Simulation summary

Task: estimate the r2SCAN+SOC result for C8H7CuO2S [Pc].
Answer: bandgap (r2SCAN, SOC included) 1.31 eV

Task: estimate the r2SCAN+SOC result for strontium scandate [C2/c].
Answer: bandgap (r2SCAN, SOC included) 4.60 eV

Task: estimate the r2SCAN+SOC result for rubidium barium rhodium hydride (RbBaRhH6) [F-43m].
Answer: bandgap (r2SCAN, SOC included) 3.05 eV

Task: estimate the r2SCAN+SOC result for lithium silver vanadium selenide (Li2AgVSe4) [I-4].
Answer: bandgap (r2SCAN, SOC included) 0.76 eV

Q: What does r2SCAN+SOC give for Zn(HSeO3)2·4H2O [C2/c]?
A: The bandgap (r2SCAN, SOC included) is 5.13 eV.

Q: What does r2SCAN+SOC give for At6Cs2Th [Fm-3m]?
A: The bandgap (r2SCAN, SOC included) is 2.40 eV.

Task: estimate the r2SCAN+SOC result for SrBiCuSe3 [P21/m].
Answer: bandgap (r2SCAN, SOC included) 0.35 eV

Task: estimate the r2SCAN+SOC result for CsKSiF6 [P312].
Answer: bandgap (r2SCAN, SOC included) 7.20 eV

Task: estimate the r2SCAN+SOC result for IKO6Ra2 [Fm-3m].
Answer: bandgap (r2SCAN, SOC included) 3.61 eV

Task: estimate the r2SCAN+SOC result for barium platinum titanium oxide (Ba2PtTiO6) [Fm-3m].
Answer: bandgap (r2SCAN, SOC included) 1.18 eV

Task: estimate the r2SCAN+SOC result for indium tin sulfide (In2SnS5) [P1].
Answer: bandgap (r2SCAN, SOC included) 1.81 eV

Q: What does r2SCAN+SOC give for BiClPo [P3m1]?
A: The bandgap (r2SCAN, SOC included) is 0.00 eV.

Task: estimate the r2SCAN+SOC result for sodium magnesium vanadium oxide (NaMg4V3O12) [I-42d].
Answer: bandgap (r2SCAN, SOC included) 3.68 eV

Task: estimate the r2SCAN+SOC result for C3Ca2K2O9 [R3].
Answer: bandgap (r2SCAN, SOC included) 5.54 eV

Q: What does r2SCAN+SOC give for cesium sodium bismuth chloride (CsNa2BiCl6) [R3]?
A: The bandgap (r2SCAN, SOC included) is 3.36 eV.

Q: What does r2SCAN+SOC give for Ba3SeS2 [P-3m1]?
A: The bandgap (r2SCAN, SOC included) is 2.33 eV.

Q: What does r2SCAN+SOC give for Ba3V2Se8 [R-3m]?
A: The bandgap (r2SCAN, SOC included) is 0.97 eV.

Q: What does r2SCAN+SOC give for thallium gallium protactinium fluoride (Tl2GaPaF8) [I-4m2]?
A: The bandgap (r2SCAN, SOC included) is 3.06 eV.

Q: What does r2SCAN+SOC give for CuS2SeSrY [Cmcm]?
A: The bandgap (r2SCAN, SOC included) is 1.47 eV.

Q: What does r2SCAN+SOC give for Cu2BeSnSe4 [I-4]?
A: The bandgap (r2SCAN, SOC included) is 0.45 eV.

Q: What does r2SCAN+SOC give for AsBa2CdP [Cmc21]?
A: The bandgap (r2SCAN, SOC included) is 0.85 eV.

Q: What does r2SCAN+SOC give for dihydroxyaluminum sodium carbonate [Imma]?
A: The bandgap (r2SCAN, SOC included) is 5.81 eV.

Task: estimate the r2SCAN+SOC result for cesium lanthanum titanium oxide (Cs2La2Ti3O10) [Fmm2].
Answer: bandgap (r2SCAN, SOC included) 2.48 eV

Q: What does r2SCAN+SOC give for BaO6SbTa [P-31c]?
A: The bandgap (r2SCAN, SOC included) is 3.53 eV.

Q: What does r2SCAN+SOC give for RbScSiO4 [P21/m]?
A: The bandgap (r2SCAN, SOC included) is 5.03 eV.

Q: What does r2SCAN+SOC give for bismuth pentafluoride [C2/c]?
A: The bandgap (r2SCAN, SOC included) is 2.84 eV.

Q: What does r2SCAN+SOC give for KSbTeO6 [P312]?
A: The bandgap (r2SCAN, SOC included) is 3.51 eV.

Task: estimate the r2SCAN+SOC result for actinium oxide [P-3m1].
Answer: bandgap (r2SCAN, SOC included) 3.97 eV

Q: What does r2SCAN+SOC give for Cl2O3Sb2Zn [Pnma]?
A: The bandgap (r2SCAN, SOC included) is 4.23 eV.

Q: What does r2SCAN+SOC give for rubidium radium vanadium sulfide (RbRaVS4) [P21/m]?
A: The bandgap (r2SCAN, SOC included) is 1.83 eV.

Task: estimate the r2SCAN+SOC result for BaRe2O8·H2O [P-1].
Answer: bandgap (r2SCAN, SOC included) 4.50 eV

Task: estimate the r2SCAN+SOC result for Rb2LiPbBr5 [Cmc21].
Answer: bandgap (r2SCAN, SOC included) 2.84 eV